Calculated properties

orthorhombic Ga2Al3Sb5 (gallium aluminum antimonide) (space group Imm2), (100)-plane biaxial strain: -2.25%, cell clamped out of plane by GGA-PBEsol → calculated Eg^dir 0.911 eV
GeSi2O6 (space group C2) by HSE03 → calculated Eg^dir 6.676 eV
orthorhombic MgZnSnO4 (magnesium zinc tin oxide) (space group Imma), at 1.5 GPa by DFT-LDA → calculated Eg^dir 1.493 eV
cubic titanium orthosilicate (space group F-43m) by AM05 → calculated Eg^dir 4.339 eV
cubic ZnCdGa4O8 (zinc cadmium gallium oxide) (space group F-43m), at 5 GPa by HSE06@PBE → calculated Eg^dir 3.784 eV
Ga2AlPAs2 (space group P3m1), +0.5% biaxial strain in the (0001) plane by HSE06@PBE → calculated Eg^dir 1.485 eV
monoclinic MoSeTe (space group Pm), under uniaxial strain of +1.5% in the [001] direction by HSE06@PBE → calculated Eg^dir 1.242 eV
orthorhombic Cd2SSe (space group I212121), under biaxial strain of -1% in the (001) plane by HSE06@PBE (remark: doubtful: the k-mesh, or the interpolation on it, may be too coarse) → calculated Eg^dir 1.611 eV